According to LAK on r2SCAN geometries, a Ga atom (neighbours O at 1.84, 1.85 and 1.85 Å; nearest metal Ga at 3.14 Å; 1.63 Å from the defect) with the most spin in its sphere at an O vacancy (charge +1; the missing O was bonded to 1 In and 2 Ga; nearest metals Ga at 1.6 Å, In at 1.8 Å, Ga at 2.6 Å, Ga at 3.3 Å and In at 3.4 Å) in amorphous In-Ga oxide (In:Ga = 1:2) (remark: a learned potential made the glass; this form is never the stable one in HSE06) has a s-orbital spin population in the atom's PAW sphere of 0.077 electrons, a p contribution to the atom's net spin in its projector augmented-wave (PAW) sphere of 0.097 electrons and a d-orbital spin population in the atom's PAW sphere of 0.007 electrons.
According to r2SCAN, an In atom (neighbours O at 2.09, 2.19, 2.20 and 2.34 Å; H at 2.02 Å; nearest metal Ga at 3.07 Å; 2.02 Å from the defect) with the most spin in its sphere at an O vacancy with one H 4.1 Å away (charge 0; as H on metal; the missing O was bonded to 1 In, 1 Ga and 1 Zn; the metals nearest to the vacant site are In at 2.2 Å, Zn at 2.3 Å, In at 2.5 Å, Zn at 2.5 Å and Zn at 3.2 Å) in amorphous InGaZnO4 quenched at 3 K/ps (remark: a learned potential made the glass; the structure isn't a minimum in HSE06; it may ionize in a larger cell; this form is never the stable one in HSE06) has a s-orbital spin population in the atom's PAW sphere of 0.072 electrons, a p contribution to the atom's net spin in its projector augmented-wave (PAW) sphere of 0.048 electrons and a d-orbital spin population in the atom's PAW sphere of 0.005 electrons.
At the r2SCAN level, an In atom (neighbours O at 2.06, 2.17, 2.19, 2.26, 2.28 and 2.34 Å; nearest metal Zn at 3.19 Å; 4.65 Å from the defect) at an O vacancy with one H 3.3 Å away (charge 0; as H on metal; the missing O was bonded to 1 Ga and 3 Zn; the metals nearest to the vacant site are Ga at 1.7 Å, In at 1.9 Å, Zn at 2.2 Å, Ga at 3.3 Å and In at 3.8 Å) in amorphous In-Ga-Zn-O (In:Ga:Zn = 3:2:1) (remark: a learned potential made the glass; this form is never the stable one in HSE06) shows a s-orbital spin population in the atom's PAW sphere of 0.002 electrons, a p contribution to the atom's net spin in its projector augmented-wave (PAW) sphere of 0.002 electrons and a d-orbital spin population in the atom's PAW sphere of 0.001 electrons.
At the HSE06 on r2SCAN geometries level, a Zn atom (neighbours O at 1.95, 1.97, 2.08 and 2.11 Å; nearest metal Zn at 2.77 Å; 2.52 Å from the defect) at an O vacancy holding one H (charge 0; as H on metal; the missing O was bonded to 1 Ga and 3 Zn; nearest metals Zn at 1.5 Å, Ga at 2.0 Å, Zn at 2.5 Å, Ga at 3.1 Å and Zn at 3.1 Å) in amorphous In-Ga-Zn-O (In:Ga:Zn = 1:3:6) (remark: a learned potential made the glass; this form is never the stable one in HSE06) shows a s-orbital spin population in the atom's PAW sphere of 0.002 electrons, a p contribution to the atom's net spin in its projector augmented-wave (PAW) sphere of 0.004 electrons and a d-orbital spin population in the atom's PAW sphere of 0.003 electrons.
At the LAK on r2SCAN geometries level, a Ga atom (neighbours O at 1.84, 1.87, 1.92, 1.97 and 2.06 Å; nearest metal Ga at 2.76 Å; 4.27 Å from the defect) at interstitial H (charge 0; as unbonded H; nearest metals Zn at 2.4 Å, Ga at 2.6 Å, Ga at 2.7 Å, Ga at 2.7 Å and Ga at 2.8 Å) in a-GaZnO (Ga:Zn = 5:1) (remark: a learned potential made the glass; this form is never the stable one in HSE06) shows a s-orbital spin population in the atom's PAW sphere of 0.002 electrons, a p contribution to the atom's net spin in its projector augmented-wave (PAW) sphere of 0.002 electrons and a d-orbital spin population in the atom's PAW sphere of 0.001 electrons.
At the HSE06 on r2SCAN geometries level, an O atom (neighbours Ga at 1.85 Å (which has 3 O), Zn at 1.97 Å (4 O), Zn at 2.02 Å (4 O), Zn at 2.26 Å (5 O); 2.92 Å from the defect) at an O vacancy with one H 3.4 Å away (charge 0; as H on metal; the missing O was bonded to 1 Ga and 3 Zn; the metals nearest to the vacant site are Ga at 1.6 Å, Zn at 1.9 Å, Zn at 2.4 Å, Zn at 2.5 Å and Zn at 3.3 Å) in a-GaZnO (Ga:Zn = 1:5) (remark: a learned potential made the glass; the structure isn't a minimum in HSE06; this form is never the stable one in HSE06) shows a s-orbital spin population in the atom's PAW sphere of 0.004 electrons and a p contribution to the atom's net spin in its projector augmented-wave (PAW) sphere of 0.073 electrons.
According to LAK on r2SCAN geometries, a Ga atom (neighbours O at 1.89, 1.90, 1.92 and 2.31 Å; nearest metal Ga at 2.70 Å; 2.25 Å from the defect) with the most spin in its sphere at an O vacancy holding one H (charge 0; as H on metal; the missing O was bonded to 2 Ga and 1 Zn; nearest metals Zn at 1.7 Å, Ga at 1.8 Å, Ga at 2.2 Å, Zn at 3.8 Å and Zn at 3.8 Å) in a-GaZnO (Ga:Zn = 2:1) (remark: a learned potential made the glass; the structure isn't a minimum in HSE06; it may ionize in a larger cell; this form is never the stable one in HSE06) has a s-orbital spin population in the atom's PAW sphere of 0.169 electrons, a p contribution to the atom's net spin in its projector augmented-wave (PAW) sphere of 0.108 electrons and a d-orbital spin population in the atom's PAW sphere of -0.001 electrons.
According to HSE06 on r2SCAN geometries, a Ga atom (neighbours O at 1.84, 1.89 and 2.14 Å; H at 1.99 Å; nearest metal Zn at 2.73 Å; 1.87 Å from the defect) with the most spin in its sphere at an O vacancy holding one H (charge 0; as H on metal; the missing O was bonded to 2 Ga and 1 Zn; nearest metals Ga at 1.7 Å, Ga at 1.9 Å, Zn at 2.6 Å, Ga at 3.0 Å and Ga at 3.2 Å) in amorphous In-Ga-Zn-O (In:Ga:Zn = 1:2:1) (remark: a learned potential made the glass; it may ionize in a larger cell; this form is never the stable one in HSE06) has a s-orbital spin population in the atom's PAW sphere of 0.189 electrons, a p contribution to the atom's net spin in its projector augmented-wave (PAW) sphere of 0.109 electrons and a d-orbital spin population in the atom's PAW sphere of 0.004 electrons.
According to r2SCAN, a Zn atom (neighbours O at 2.00, 2.03, 2.13, 2.18 and 2.23 Å; nearest metal Zn at 2.59 Å; 1.83 Å from the defect) at an O vacancy with one H 2.7 Å away (charge 0; as H on metal; the missing O was bonded to 1 In and 3 Zn; the metals nearest to the vacant site are Zn at 1.8 Å, Zn at 1.9 Å, Zn at 1.9 Å, In at 2.6 Å and In at 2.9 Å) in a-InZnO (In:Zn = 1:2) (remark: a learned potential made the glass; it may ionize in a larger cell; this form is never the stable one in HSE06) has a s-orbital spin population in the atom's PAW sphere of 0.006 electrons, a p contribution to the atom's net spin in its projector augmented-wave (PAW) sphere of 0.009 electrons and a d-orbital spin population in the atom's PAW sphere of 0.014 electrons.
According to LAK on r2SCAN geometries, a Zn atom (neighbours O at 1.99, 2.00, 2.04, 2.13 and 2.25 Å; nearest metal Ga at 2.66 Å; 4.32 Å from the defect) at an O vacancy holding one H (charge 0; as H on metal; the missing O was bonded to 1 In, 2 Ga and 1 Zn; nearest metals Ga at 1.8 Å, Ga at 2.2 Å, In at 2.4 Å, Zn at 2.9 Å and Ga at 3.6 Å) in amorphous In-Ga-Zn-O (In:Ga:Zn = 2:3:1) (remark: a learned potential made the glass; it may ionize in a larger cell; this form is never the stable one in HSE06) has a s-orbital spin population in the atom's PAW sphere of 0.015 electrons, a p contribution to the atom's net spin in its projector augmented-wave (PAW) sphere of 0.015 electrons and a d-orbital spin population in the atom's PAW sphere of 0.014 electrons.
According to LAK on r2SCAN geometries, a Ga atom (neighbours O at 1.79, 1.83, 1.86 and 2.02 Å; nearest metal Ga at 2.82 Å; 2.17 Å from the defect) at an O vacancy (charge +1; the missing O was bonded to 3 Ga; nearest metals Ga at 1.9 Å, Ga at 2.2 Å, Ga at 3.1 Å, Ga at 3.1 Å and Ga at 3.2 Å) in Ga2O3 in the amorphous phase (remark: a learned potential made the glass; this form is never the stable one in HSE06) has a s-orbital spin population in the atom's PAW sphere of 0.004 electrons, a p contribution to the atom's net spin in its projector augmented-wave (PAW) sphere of 0.007 electrons and a d-orbital spin population in the atom's PAW sphere of 0.002 electrons.
At the r2SCAN level, an In atom (neighbours O at 2.12, 2.12, 2.50, 2.58 and 2.65 Å; H at 2.02 Å; nearest metal Ga at 3.03 Å; 1.86 Å from the defect) with the most spin in its sphere at an O vacancy holding one H (charge 0; as H on metal; the missing O was bonded to 1 In, 1 Ga and 1 Zn; nearest metals In at 1.9 Å, Ga at 1.9 Å, Zn at 2.3 Å, Ga at 3.5 Å and Ga at 3.7 Å) in amorphous In-Ga-Zn-O (In:Ga:Zn = 1:4:1) (remark: a learned potential made the glass; it may ionize in a larger cell; this form is never the stable one in HSE06) shows a s-orbital spin population in the atom's PAW sphere of 0.169 electrons, a p contribution to the atom's net spin in its projector augmented-wave (PAW) sphere of 0.033 electrons and a d-orbital spin population in the atom's PAW sphere of -0.002 electrons.